DFT results

r²SCAN run on CsSmSiS4 (P212121) (remark: 4f moments left out) finished: magnetization M = 0.0 μ_B/atom
r²SCAN run on Pd3Ga (Pm-3m) finished: magnetization M = 0.0 μ_B/atom
HSE run on Ni16InTi7O32 (P-43m) (remark: the magnetic order is undecided) finished: magnetization M = 0.3 μ_B/atom
r²SCAN run on Lu4SnN3 (P63/mmc) finished: magnetization M = 0.0 μ_B/atom
r²SCAN run on Zr2TaC2 (P3m1) (remark: the magnetic order is undecided) finished: magnetization M = 0.1 μ_B/atom
r2SCAN+rVV10 run on NbPdGe (Pnma) finished: magnetization M = 0.0 μ_B/atom
r2SCAN+rVV10 run on RuGa2 (Fm-3m) finished: magnetization M = 0.0 μ_B/atom
r2SCAN+rVV10 run on Bi4P3Te (Pm) finished: magnetization M = 0.0 μ_B/atom
r²SCAN run on HfMo2Al4 (I4/mmm) finished: magnetization M = 0.0 μ_B/atom
HSE run on Cu2MgSnSe4 (copper magnesium tin selenide) (I-4) finished: magnetization M = 0.0 μ_B/atom
r²SCAN run on Zr2Fe12P7 (P-6) (remark: the magnetic order is undecided) finished: magnetization M = 0.0 μ_B/atom
r2SCAN+rVV10 run on Cd2AlSbTe2 (P3m1) finished: magnetization M = 0.0 μ_B/atom
r2SCAN+rVV10 run on Sn5Se6 (C2/m) finished: magnetization M = 0.0 μ_B/atom
r2SCANh run on Ca8Ti15GeO40 (Cm) finished: magnetization M = 0.0 μ_B/atom
r²SCAN run on Heusler LiAg2Sn finished: magnetization M = 0.0 μ_B/atom
PBE0 run on Sr24Ca7MgO32 (R3m) finished: magnetization M = 0.0 μ_B/atom
r²SCAN run on ZnTaO3 (P-1) finished: magnetization M = 0.0 μ_B/atom
r²SCAN run on Li2MnSiS4 (I-4) finished: magnetization M = 0.0 μ_B/atom
GGA-PBEsol run on Ti2NbSn (Fm-3m) finished: magnetization M = 0.0 μ_B/atom
HSE run on Hg4SiS6 (Cc) finished: magnetization M = 0.0 μ_B/atom
r2SCANh run on Ni3AlO6 (R3) (remark: the magnetic order is undecided) finished: magnetization M = 0.0 μ_B/atom
r2SCAN+rVV10 run on C40 vanadium disilicide (P6422) (remark: the magnetic order is undecided) finished: magnetization M = 0.1 μ_B/atom
r²SCAN run on Zn15AuO12S4 (Cm) (remark: the magnetic order is undecided) finished: magnetization M = 0.0 μ_B/atom
r2SCAN+rVV10 run on Pb(SCN)2 (lead dithiocyanate) (C2/c) finished: magnetization M = 0.0 μ_B/atom